First-principles data

amorphous oxide of Ga and Zn in the atomic ratio 5:1, Ga atom (bonded to 5 O; 2.63 Å from the defect) at interstitial H (charge +1; as a hydroxyl; nearest metals Ga at 2.3 Å, Zn at 2.3 Å, Ga at 2.6 Å, Ga at 2.7 Å and Ga at 2.8 Å) | HSE06 on r2SCAN geometries (remark: such values missed their lab check; a learned potential made the glass; includes a lasting rearrangement of the glass) | nuclear quadrupole coupling constant C_Q of ⁷¹Ga -26.0 MHz
aqueous cleavage of the Si-C bond of Si(OH)2F-CH2SiH3 (a cluster model of SiC or SiCO) by water (helped by ethylenediamine), 3 extra explicit H2O, [etchant] = 1 M, associative pathway | r2SCAN-D4/SMD//B3LYP-D4 (remark: this method missed its lab check) | Δ‡G at 25 °C (greatest increase from the reactants or any preceding local minimum) 116.0 kJ mol⁻¹ | per-bond log10 TST rate (rate in s⁻¹) for 1 M etchant at T = 25 °C -7.5
Si substituting for Ir at the coincidence interface of IrAl(110) with Ta-terminated WC-type TaN(0001), most stable site, one solute atom per 1.14 nm², matched at 9:16 surface cells, rotated by 5.9°, TaN strained by -0.4% and -4.2% | DFT-r2SCAN (remark: an idealized interface, with no sites tried inside the TaN) | r_min(Si–Al) measured from the solute 2.45 Å | r_min(Si–Ta) measured from the solute 2.56 Å | r_min(Si–Ir) measured from the solute 2.66 Å | Hirshfeld spin moment of the Si solute 0.00 μB | Voronoi volume V_V of solute Si 14.5 Å³
an adatom of F on free-standing monolayer WS2 (2H) under 4% biaxial tension | dielectric-dependent range-separated hybrid r2SCAN | stable charge state at midgap Fermi level 0.00 e | most positive stable charge state 1 e | stable charge state, min. -1 e